[rev-vdW-DF2] IrF2 adsorbed on Ir(211) (remark: some starts fell apart, so it may be short-lived): shortest bond from adsorbate Ir to surface Ir = 2.52 Å, shortest bond from adsorbate F to surface Ir = 2.16 Å, longest Ir-F bond length within the adsorbate = 2.14 Å